- Li2ZnSnSe4 [#82]: r2SCAN+rVV10 formation energy per atom -0.94 eV atom⁻¹
- Ca2LaGa2ZrSi2BO14 [#5]: hybrid DFT (HSE06) theoretical band-gap energy 6.03 eV